MgGaAlS3Te (P1)
functional: GGA-PBEsol
bulk modulus K: 38 GPa

Ir4Sn3Pb (Imm2)
functional: MACE-MPA-0 (machine-learned potential)
bulk modulus K: 157 GPa

TaMoS4 (Pmma)
functional: r²SCAN+D3(BJ)
bulk modulus K: 57 GPa

SnMgSb$_{2}$ (I$\bar{4}$2d)
functional: GGA-PBEsol
bulk modulus K: 39 GPa

TiAuAl (I4mm)
functional: EAM (force field)
remark: doubtful: it relaxed to a cell whose proportions differ from the given one's by over 8%
bulk modulus K: 87 GPa

MgCa$_{2}$Ba (P4/mmm)
functional: PET-OMAD-S (machine-learned potential)
bulk modulus K: 16 GPa

PdPt$_{2}$Co$_{5}$ (R3m)
functional: EAM (force field)
bulk modulus K: 195 GPa

ordered MoS$_{0.5}$Se$_{0.5}$Te (Cm)
functional: rVV10
bulk modulus K: 46 GPa

CoHfSi (P4/nmm)
functional: GGA-PBEsol
bulk modulus K: 187 GPa

AlB2AsPSb (Cm)
functional: PET-OMAD-S (machine-learned potential)
bulk modulus K: 98 GPa

Sr2Bi2O4BrCl (Pm)
functional: MACE-MPA-0 (machine-learned potential)
bulk modulus K: 35 GPa

Sr3MgCd3La (I4/mmm)
functional: PET-MAD-S 1.6 (machine-learned potential)
bulk modulus K: 29 GPa

ordered Hf$_{0.4}$Zr$_{0.6}$S$_{1.4}$Se$_{0.6}$ (Cm)
functional: SevenNet-0+D3(BJ) (machine-learned potential)
bulk modulus K: 41 GPa

Ga$_{3}$Sc$_{10}$As$_{3}$ (P$\bar{6}$2m)
functional: HSE06
bulk modulus K: 88 GPa

Pt$_{3}$Pd$_{2}$Fe$_{4}$ (Fmm2)
functional: EAM (force field)
bulk modulus K: 211 GPa

ordered Hf$_{0.5}$Ti$_{1.5}$BiP (P3m1)
functional: GGA-PBEsol
bulk modulus K: 116 GPa

ordered In$_{0.5}$Ga$_{0.5}$S$_{0.75}$Se$_{0.25}$ (Cm)
functional: SevenNet-0+D3(BJ) (machine-learned potential)
bulk modulus K: 32 GPa

ordered Ba$_{0.5}$Sr$_{0.5}$PtTe (Imm2)
functional: PET-MAD-S 1.6+D3(BJ) (machine-learned potential)
bulk modulus K: 65 GPa

MoRu2Ni2 (I4mm)
functional: SevenNet-0 (machine-learned potential)
bulk modulus K: 289 GPa

Cs2KCrBr6 (Fm-3m)
functional: GGA-PBEsol
bulk modulus K: 17 GPa

K$_{2}$CsBr$_{3}$ (I4/mmm)
functional: HSE06
bulk modulus K: 12 GPa

Mg2CdS2Se (Cmc21)
functional: PET-MAD-S 1.6 (machine-learned potential)
bulk modulus K: 55 GPa

ordered ZnSi$_{0.5}$Ge$_{0.5}$P$_{1.5}$Sb$_{0.5}$ (P1)
functional: r²SCAN
bulk modulus K: 77 GPa

Pd$_{4}$ZrCa$_{3}$ (P4/mmm)
functional: MACE-MPA-0 (machine-learned potential)
bulk modulus K: 63 GPa